Computed values

PBEsol predicts that Zr_Ta (site 2 of 2) in NbTaP₂ (#5) (1 in every 9 substituted) has a substitution energy E_sub of -0.4 eV. PBEsol gives Na substituting for Si (6-fold site) in Pt2Si3 (P63/mmc) (1 in 18) a substitution energy E_sub of 0.4 eV. HSE06 predicts that GaBiO₃ (#148) (remark: doubtful: it relaxed to a cell whose proportions differ from the given one's by over 8%) has an atomic volume of 17 Å³ per atom. PET-OMat-S (machine-learned potential) predicts that ZrTa5NiGe2 (Amm2) has a polycrystalline shear modulus in the Voigt-Reuss-Hill approximation of 78.54 GPa, an aggregate Young's modulus Y (VRH) of 205.8 GPa, a Γ-point frequency of the computational cell's topmost phonon branch of 269.8 cm⁻¹, a ΔH_mix relative to Zr₆NiGe₂ (P6̄2m) and Ta₆NiGe₂ (P6̄2m) of 39.82 meV per atom, a Voigt-Reuss-Hill Poisson ratio ν_VRH of 0.310 and a speed of sound (longitudinal, polycrystalline) of 4.705 km/s. r2SCAN gives B2 AlPt (#221) a density of states within about 0.4 eV of the Fermi energy of 0.312 states/eV per atom, a polycrystalline shear modulus in the Voigt-Reuss-Hill approximation of 37.42 GPa, an aggregate Young's modulus Y (VRH) of 105.9 GPa, a single-crystal elastic constant C11 of 216.6 GPa, a single-crystal elastic constant C12 of 201.7 GPa and a single-crystal elastic constant C44 of 92.09 GPa. r2SCAN+rVV10 gives a nanosheet of tantalum ditelluride (TaTe₂) (#160) (1 monolayer) (remark: doubtful: it includes the strain energy of another functional's geometry) a ΔHf of -0.3 eV atom⁻¹. rev-vdW-DF2 predicts that Y_Ba⁰ in Bi₄Ag₃YBa₂ (#115) (cell size N_atoms = 30) has a density of states within about 0.4 eV of the Fermi energy of 0.425 states/eV per atom. r2SCAN gives Ga₆Pd₅NiHf₆ (#174) (intermediate pair) a density of states within about 0.4 eV of the Fermi energy of 0.369 states/eV per atom and an E_int of the pair (< 0 for attraction) of -0.019 eV. r2SCAN predicts that Ca4Zn2N2BiSb (Pm) has an electron band mass of 0.72 m_0. HSEsol gives AlCuIrZr (#216) a density of states within about 0.2 eV of the Fermi energy of 0.577 states/eV per atom and an average Fermi velocity of 4.314 10⁵ m/s. PBEsol gives trigonal potassium hexahydridosilicate an atomic volume of 12 Å³ per atom. HSE06 predicts that HfK₂H₆(101̄0) surface (#189) (5.4 Å thick film) has a specific surface energy of 0.4 J/m2.